DFT results

formula & space group & case & functional & remark & result \\
\hline
reaction Ir(CH2CHCHCH2)Cp(g) + 30/13 H2O(g) → Ir(s) + 10/13 CpH(g) + CH2CHCHCH2(g) + 15/13 CO2(g) + 5/2 H2(g) & - & - & ωB97M(2) with measured sublimation enthalpies & the same calculation in ωB97M-V missed its lab check & reaction enthalpy at 298 K 1.31 eV \\
the gas-phase dissociation WEtF5⁻ → WF5 + C2H5⁻ & - & - & ωB97M-V//ωB97X-D3(BJ) & not checked against measurements & fragmentation energy at 0 K 4.99 eV \\
reduced-density amorphous InGaZnO4 (ρ = 5.53 g cm⁻³) & - & O atom (bonded to 1 In, 1 Ga and 1 Zn at 1.84 to 2.06 Å), undefected host, quenched structure no. 5 & r2SCAN meta-GGA & such values missed their lab check; a learned potential made the glass & electric quadrupole coupling constant C_Q of the O-17 nucleus 4.98 MHz; quadrupole asymmetry parameter η 0.50 \\
quartz (silicon(IV) oxide) & No. 154 & O-Sn pair (O_i–Sn_Si), charge +1, spin 1/2, about C1 symmetry, nucleus: Si with 4 O at 1.61 to 1.62 Å, 3.67 Å from the atom with the most spin & HSE06 hybrid DFT & - & net unpaired spin inside the atomic Voronoi polyhedron 0.000 electrons \\
dissociation of adsorbed AlHI into adsorbed AlI and H on the Al/Rh-terminated RhAl(110) surface & - & - & harmonic transition-state theory on rev-vdW-DF2 & this method missed its lab check on barriers & log10 of the reverse rate constant in s⁻¹ at 300 °C, per site at unit coverages 11.9 \\
amorphous InGaZnO_x (In/Ga/Zn molar ratio 2/1/1) & - & O atom (bonded to 1 In, 2 Ga and 1 Zn at 1.91 to 2.62 Å), undefected host, quenched structure no. 6 & LAK on r²SCAN geometries & such values missed their lab check; a learned potential made the glass & electric quadrupole coupling constant C_Q of the O-17 nucleus 2.75 MHz \\
a-Al2O3 slab with 7.2 surface OH per nm² & - & reaction C4H12NSi* + H2O → C4H13NOSi + H* at a full inhibitor layer of bis(dimethylamino)dimethylsilane (bound by SiMe2(NMe2)2 + H* → SiC4H12N* + C2H7N; 1.8 per nm²), supercell area 1.11 nm², p_gas = 10 Pa & transition-state theory on r²SCAN+rVV10 & this method missed its lab check on layers' densities and losses; a higher saddle may lie on the way; one patch of a glass that a learned potential made; the slab has a lower form; with estimated vibrations & log10 of the pre-exponential factor for the reaction from the adsorbed state in s⁻¹ at 250 °C 12.9; lg(k/s⁻¹) for the reaction starting from the adsorbed state, 250 °C -5.6 \\
gas-phase ion-pair formation e⁻ + TiCl3(NHMe) → TiCl3⁻ + NHMe⁺ (rearranged) + e⁻ & - & - & r²SCAN-D4//ωB97X-D3(BJ) & not checked against measurements & thermodynamic energy threshold E_thr at 0 K 7.69 eV \\
baddeleyite (zirconium(IV) oxide) & - & Si incorporated on the Zr sublattice (SiZr), total magnetization (μB): 1 for q = +1, 0 for q = 0, metastable minimum for q = 0 & HSE06 hybrid DFT & it has rearranged away from the named sites; such barriers missed their lab check, and real ones can be far lower & E_b,n (classical, CC diagram, q = +1 before capture) 1.21 eV \\
disordered RuO2 on Ru(0001) with an OH density of 3.8 nm⁻² (ruthenium native-oxide model) & - & reaction O-H* + WF6 → O-WF5* + HF, supercell area 1.57 nm², p_gas = 10 Pa & transition-state theory on optB88-vdW//r²SCAN+rVV10 & r2SCAN+rVV10 missed its lab check on sticking probabilities; a lower path may exist; its electronic state is in doubt; one patch of a glass that a learned potential made; with estimated vibrations & log10 of the probability of reaction per gas-surface collision at 250 °C -3.3 \\
EtCOOH adsorbed on bare Si(100), with buckled dimers (p(2×2)) & - & intact molecule, surface coverage 0.85 nm^-2 & r²SCAN+rVV10 & - & adsorbate net charge from Bader analysis -1.30 e; adsorption-induced vacuum level shift -0.04 eV \\
alpha-gallium mononitride & - & Li in an interstitial position (Li_i), at the energy minimum of the migration path & r2SCAN meta-GGA & not checked against measurements & Ω_rel for q = +1 with E_F at the valence-band maximum 5.3 Å3; relaxation volume in charge state +1 with the Fermi level at the conduction band minimum 11.0 Å3 \\
the gas-phase dissociation MoBr2(CO) → MoBr(CO) + Br & - & - & ωB97M-V//ωB97X-D3(BJ) & not checked against measurements & bond dissociation energy at 0 K 2.95 eV \\
CH3CNHCH3* → CH3CNHCH2* + H* step on the Ni-terminated δ-Ni2Si(100) slab (axes b < a < c) & - & - & rev-vdW-DF2 & this method missed its lab check & energy barrier for the surface reaction from the adsorbed initial state 0.71 eV \\
reaction Rh(EtCp)(cod)* → Rh(EtCp)* + cod* on Rh(111) & - & cod: 1,5-cyclooctadiene & harmonic transition-state theory on rev-vdW-DF2 & this method missed its lab check on barriers; DFT didn't follow the whole path & log10 k_fwd (s⁻¹) at 200 °C -1.9; log10 k_fwd (s⁻¹) at 300 °C 0.7; log10 k_fwd (s⁻¹) at 400 °C 2.6; log10 of the reverse rate constant in s⁻¹ at 300 °C, per site at unit coverages -11.4; log10 of the reaction probability per incident gas molecule at 300 °C -3.3 \\
amorphous In-Ga-Zn oxide (In:Ga:Zn = 1:3:2) & - & O atom (bonded to 1 In and 3 Zn; 3.31 Å from the defect) at an O vacancy (charge 0; the missing O was bonded to 2 In, 1 Ga and 1 Zn; nearest metals In at 1.4 Å, Ga at 1.6 Å, In at 2.5 Å, Zn at 2.6 Å and Ga at 3.7 Å) & HSE06 on r²SCAN geometries & such values missed their lab check; a learned potential made the glass & electric quadrupole coupling constant C_Q of the O-17 nucleus -3.12 MHz \\
gas-phase reaction [Mo(OMe)4]2 → 2 Mo(OMe)4 & - & - & r²SCAN-D4//PBE0-D3(BJ) & not checked against measurements; a ground state's spin is unsure & enthalpy of dissociation at 298 K 181.1 kJ/mol \\
transition state 3 for aqueous-phase rupture of the Si–N bond by HF2⁻ in a Si(OH)3-NHSiF3 cluster representing silicon nitride & - & 3 further explicit waters, etchant at 1 mol/L, associative path; at this point: 2 H transfers & ωB97M-V/SMD//B3LYP-D4 & - & Si-N WBO (bond to leaving group) 0.45; IAO charge on the central Si atom 1.90 e; net atomic charge of the leaving N from IAO population analysis -1.10 e \\
a free-standing (001) film of 6 cation layers cut from monoclinic (P21/c) HfO2 & - & with 2 HCl taken up on each face per 26 Å² cell & r²SCAN+rVV10 & not checked against measurements & average bond distance in metal layer 1 counting inward from the surface (mean of top and bottom) 2.182 Å; average bond distance in metal layer 2 counting inward from the surface (mean of top and bottom) 2.122 Å; average bond distance in metal layer 3 counting inward from the surface (mean of top and bottom) 2.124 Å \\
Si2H6(ads) → 2 SiH3(ads) on Mo(110) with 10.7 preadsorbed Si atoms per nm² & - & 1.12 nm² surface supercell & optB88-vdW//rev-vdW-DF2 & not checked against measurements & ΔE of reaction with adsorbates at infinite separation -1.21 eV \\
amorphous gallium-zinc oxide (1:2 Ga:Zn) & - & O atom (bonded to 1 Ga and 3 Zn; 3.30 Å from the defect) at an O vacancy (charge +2; the missing O was bonded to 4 Zn; nearest metals Zn at 2.1 Å, Zn at 2.4 Å, Zn at 2.5 Å, Zn at 2.9 Å and Ga at 3.0 Å) & HSE06 on r²SCAN geometries & such values missed their lab check; a learned potential made the glass; includes a lasting rearrangement of the glass & electric quadrupole coupling constant C_Q of the O-17 nucleus 1.86 MHz \\
beta-carborundum & - & Li incorporated on the Si sublattice (LiSi), neutral defect with 3 unpaired electrons & GGA-PBEsol & from a small supercell, whose images affect the defect strongly & d_Li–C (3 nearest C) 2.08 Å; Li–C stretching force constant for the 3 nearest C neighbors 2.9 eV/Å²; Li–C distance (4th nearest C atom) 2.09 Å; spring constant along the line from lithium to the 4th closest carbon atom 3.3 eV/Å² \\
adsorbed Si atom on C40 NbSi2(10-11) with Si termination & - & ideal truncation of the bulk crystal & RPBE & the same calculation in r2SCAN missed its lab check on pure metals' adatoms; its lowest form is Si vacancy plus 2 × Si adatom; a lower path may exist; may depend on the cell's size; may not be converged with the cell's size; uses lower magnetic states in which it wasn't relaxed; another, rearranged cut of this plane is lower; this ideal face wouldn't be stable in equilibrium & migration barrier parallel to [010] 0.69 eV; migration energy barrier E_m along [010] with respect to the path's lowest metastable configuration 0.41 eV; energy barrier to migration at right angles to [010] 0.90 eV; migration energy perpendicular to [010] referenced to the lowest metastable state on the path 0.58 eV; energy difference ΔE (saddle point minus unreconstructed defect) for the path across [010] 0.61 eV \\
bare C54-TiSi2(001) slab & - & reaction Hf(NEtMe)4 → C12H31HfN4* + H* (by C-H scission, with further changes of bonds; Hf(NEtMe)4 = tetrakis(ethylmethylamido)hafnium), supercell area 1.57 nm², p_gas = 10 Pa & transition-state theory on r²SCAN+rVV10 & this method missed its lab check on sticking probabilities; other bonds change too; the slab has a lower form & log10 of the back-reaction rate constant in s⁻¹ at 250 °C 9.6; log10 of the probability of reaction per gas-surface collision at 250 °C 0.0 \\
tetragonal (P42/nmc) ZrO2 with Y on 3.12% of the cation sites and Ta on 3.12% of the cation sites & - & stress-free, one quasi-random Zr30YTaO64 cell & HSE06 on r²SCAN+rVV10 geometries & the same calculation in r2SCAN+rVV10 missed its lab check & E − E_Pca2_1 29.1 meV per formula unit \\
gas-phase dissociation ZrF3(NMe2) → ZrF2(NMe2) + F & - & - & ωB97M-V//ωB97X-D3(BJ) & not checked against measurements & bond dissociation energy at 0 K 6.67 eV \\
Ce-alloyed polar Pca2₁ ZrO2 with Ce on 3.12% of cation sites & - & stress-free, one Zr31CeO64 SQS, most favourable unconstrained ferroelectric reversal path identified in a cell of 32 f.u. & HSE06 on r²SCAN+rVV10 geometries & not checked against measurements & energy barrier to polarisation reversal, ΔE_b 34.9 meV per formula unit \\
Si–C bond cleavage by aqueous F⁻ in the low-k organosilicate cluster model SiF3-CH3 & - & 2 additional explicit water molecules, 1 M etchant, associative pathway, not the lowest path found & PBE0-D3(BJ)/SMD//B3LYP-D4 & this method missed its lab check; rough, as a constrained structure stands in for a saddle & Gibbs free energy of activation ΔG‡ at 25 °C for the greatest climb from the reactants or any previously reached minimum 127.0 kJ/mol \\
isolated neutral C–Ge atom pair & - & lowest-energy electronic solution found, classical scattering integral over the repulsive part of the pair potential, energy as E_CM & scalar-relativistic LDA & not checked against measurements & momentum-transfer cross section at 100 eV 2.11 Å²; momentum-transfer cross section at 300 eV 1.17 Å²; momentum-transfer cross section at 1000 eV 0.556 Å²; momentum-transfer cross section at 3000 eV 0.233 Å² \\
gaseous SiH2F & - & name: fluorosilyl radical & ωB97X-D3(BJ) & - & harmonic frequency 1 of 6 (lowest to highest) 712 1/cm; harmonic frequency 2 of 6 (lowest to highest) 805 1/cm; harmonic frequency 3 of 6 (lowest to highest) 876 1/cm; harmonic frequency 4 of 6 (lowest to highest) 937 1/cm; harmonic frequency 5 of 6 (lowest to highest) 2201 1/cm; harmonic frequency 6 of 6 (lowest to highest) 2235 1/cm \\
pristine RuAl(110) surface & - & etch step HBr(g) → Br (on 2 Ru) + H (on 2 Ru) (HBr breaking its H-Br bond), surface unit cell of 1.00 nm² & rev-vdW-DF2//r²SCAN+rVV10 & not checked against measurements; a state may be no true minimum; its electronic state is in doubt; r2SCAN+rVV10's magnetism here may be an artefact & ΔE_rxn (separated reactants → product) -2.42 eV \\
the gas-phase dissociative electron attachment e⁻ + IrFCl → IrF + Cl⁻ & - & - & PBE0-D3(BJ)//ωB97X-D3(BJ) & not checked against measurements; includes a large, rough spin-orbit shift & thermodynamic energy threshold E_thr at 0 K 0.63 eV \\